DFT results

When the (110) V₂WFe surface [Fm3̄m] (8.3 Å film) is calculated with SG4, the computed bandgap is 0.00 eV.
When LiAgScAlSe₄ [I4̄] is calculated with r2SCAN, the computed bandgap is 2.34 eV.
We ran HSE06 on a (001) film of ZrNb2Mo2 (about 9 Å thick (on the ordered crystal's own axes), with Ta for the outermost Mo) and found that its computed bandgap is 0.00 eV.
When the (112̄0) Ti₂NAs surface [R3m] (9.4 Å film) is calculated with HSE06, the computed bandgap is 0.00 eV.
We ran HISS on the (100) surface of TiTa [Cmmm] (9.3 Å film) and found that its computed bandgap is 0.00 eV.
When ordered Sr₃Si₀.₂₅Ge₀.₇₅O [Pm] is calculated with HSE06, the computed bandgap is 0.85 eV.
When NaSi₅Ge [Cmc2₁] is calculated with r2SCAN, the computed bandgap is 0.00 eV.
We ran HSE12 on HfZrAg [P4/nmm] and found that its computed bandgap is 0.00 eV.
When a (010)-cut slab of YPtAg (about 14 Å thick (on the ordered crystal's own axes)) is calculated with HSE12s, the computed bandgap is 0.00 eV.
When the (100) surface of Zr2Rh2Au [P4/mbm] (7.3 Å film) is calculated with r2SCAN, the computed bandgap is 0.00 eV.
We ran LDA on NaAgTeI6 [R3] and found that its computed bandgap is 1.63 eV.
We ran CAM-B3LYP on ordered AuCuAl₀.₅In₁.₅Te₄ [C2] and found that its computed bandgap is 3.14 eV.